NpAl4 (Imma): calculated and measured properties

### Density
| source | value | notes |
|---|---|---|
| r2SCAN meta-GGA | 6.03 g/cm³ | calculated |
| expt. | 6.037 g/cm³ | X-ray density |